Calculated properties

| Compound | Space group | Case | Method | Remark | Surface energy γ [J/m²] |
|---|---|---|---|---|---|
| Ga$_2$Ni$_5$Sb(100) surface | #139 | 9.3 Å film | rev-vdW-DF2 | doubtful: it includes the strain energy of another functional's geometry | 1.54 |
| tetragonal rutile vanadium dioxide(001) surface | - | 7.0 Å film | r2SCAN | doubtful | 1.60 |
| AgLa$_5$Zn$_4$(110) surface | #123 | 10.5 Å film | LDA | doubtful: it includes the strain energy of another functional's geometry | 0.95 |
| HfNZr$_2$(010) surface | #71 | 10.9 Å film | MACE-MPA-0 (machine-learned potential) | - | 1.73 |